{"compound": "monoclinic InAu2CuO6", "space_group": "C2/c, No. 15", "method": "r²SCAN+rVV10", "bulk modulus [GPa]": 88}
{"compound": "orthorhombic Ag6YLa5", "space_group": "Cmmm, No. 65", "method": "DFT-r2SCAN", "bulk modulus [GPa]": 57}
{"compound": "Cu3VTe2S2", "space_group": "Cmm2", "method": "DFT-r2SCAN", "bulk modulus [GPa]": 41}
{"compound": "orthorhombic Ni3Ce2Si5", "space_group": "Ibam, No. 72", "method": "DFT-r2SCAN", "bulk modulus [GPa]": 128}